Simulation summary

Calculations on a neutral As vacancy (site 1 of 2) in Al4PSbAs2 [I-4] (32-atom cell) with HSEsol (remark: doubtful) yield a total magnetization of the cell of 0.000 μ_B and a largest single-site spin moment (m_max) of 0.000 μ_B.

Calculations on a neutral silicon monovacancy (VSi) (site 1 of 2) in GeSi3O8 [Cmmm, orthorhombic] (24-atom cell) with optB86b-vdW (remark: doubtful: the moment doesn't fit the electron count, so bands are partly filled on this k-mesh) yield a total magnetization of the cell of 3.654 μ_B and a largest single-site spin moment (m_max) of 0.432 μ_B.

Calculations on tin-site aluminum (AlSn) in HfZrGeSnO8 [I-4, tetragonal] (1 in 4) with AM05 yield a total magnetization of the cell of 0.999 μ_B and a largest single-site spin moment (m_max) of 0.095 μ_B.

With TASK, we obtain for a neutral aluminum-on-arsenic antisite defect (AlAs) in AlAs (32-atom cell) a total magnetization of the cell of 2 μ_B and a largest single-site spin moment (m_max) of 0.227 μ_B.

With r²SCAN, we obtain for oxygen-site nitrogen (NO) (site 3 of 3) in Ba3Ti2O7 [Fmm2, orthorhombic] (1 in 14) a total magnetization of the cell of 1 μ_B.

Calculations on indium-site lead (PbIn) in InGa3Se2S2 [P3m1, trigonal] (1 in 4) with LDA (remark: doubtful: the moment doesn't fit the electron count, so bands are partly filled on this k-mesh) yield a total magnetization of the cell of 0.687 μ_B and a largest single-site spin moment (m_max) of 0.210 μ_B.

With r²SCAN, we obtain for Sn substituting for Al in AgAlTe2 [I-42d] (10% Sn) a total magnetization of the cell of 1 μ_B and a largest single-site spin moment (m_max) of 0.123 μ_B.

Calculations on a neutral H interstitial in GeSi3 [P3m1] (48-atom cell) with r²SCAN (remark: doubtful: the moment doesn't fit the electron count, so bands are partly filled on this k-mesh) yield a total magnetization of the cell of 0.553 μ_B and a largest single-site spin moment (m_max) of 0.037 μ_B.

With r²SCAN, we obtain for a neutral O vacancy in spinel CoCr2O4 [Fd-3m] (28-atom cell) a total magnetization of the cell of 12 μ_B and a largest single-site spin moment (m_max) of 2.858 μ_B.

With r²SCAN+D3(BJ), we obtain for sulfur-site iodine (IS) (site 2 of 6) in Sn2S3Se [P3m1, trigonal] (5.56% I) (remark: doubtful) a total magnetization of the cell of 0.394 μ_B and a largest single-site spin moment (m_max) of 0.033 μ_B.

With GGA-PBE, we obtain for N substituting for S (6-fold site) in Rb2GeS3 [C2/m] (16.7% N) a total magnetization of the cell of 1 μ_B and a largest single-site spin moment (m_max) of 0.555 μ_B.

Calculations on F substituting for O (site 1 of 2) in Li2BeSiO4 [C2221] (12.5% F) with GGA-PBEsol yield a total magnetization of the cell of 1 μ_B and a largest single-site spin moment (m_max) of 0.096 μ_B.

Calculations on a neutral zinc monovacancy (VZn) (site 2 of 2) in Zn3SiGe2N6 [C2/m, monoclinic] (36-atom cell) with LDA (remark: doubtful) yield a total magnetization of the cell of 0.000 μ_B.

With GGA-PBEsol, we obtain for tellurium-site arsenic (AsTe) in TiRuTe [F-43m, cubic] (1 in 8) (remark: doubtful) a total magnetization of the cell of 0.306 μ_B and a largest single-site spin moment (m_max) of 0.035 μ_B.

Calculations on tellurium-site arsenic (AsTe) in Mo2S3Te [P3m1, trigonal] (1 in 4) with PBE+D3(BJ) (remark: doubtful) yield a total magnetization of the cell of 0.226 μ_B and a largest single-site spin moment (m_max) of 0.024 μ_B.

Calculations on a neutral gallium monovacancy (VGa) (site 1 of 3) in Ga3AlAs4 [P3m1, trigonal] (32-atom cell) with optB88-vdW (remark: doubtful) yield a total magnetization of the cell of 0.026 μ_B and a largest single-site spin moment (m_max) of 0.010 μ_B.